Calculated properties

| formula | space group | method | crystal density [g/cc] | formation energy with respect to competing phases [meV atom⁻¹] | E$_{coh}$ [eV atom⁻¹] | total density of states (TDOS) at E$_{F}$ [per eV per atom] |
|---|---|---|---|---|---|---|
| Ca2FeTcO6 | P21/c | r2SCAN | 4.85 | -11 | 5.60 | 0.37 |